{"formula": "PbSnSe2Te", "sg": "R3m", "case": "sheet, 1 layer", "xc": "LDA", "remark": "doubtful", "work function [eV]": 5.58}
{"formula": "SnSb2S2Te2", "sg": "R-3m", "xc": "PET-OMAD-S (machine-learned potential)", "formation energy [eV/atom]": -0.13}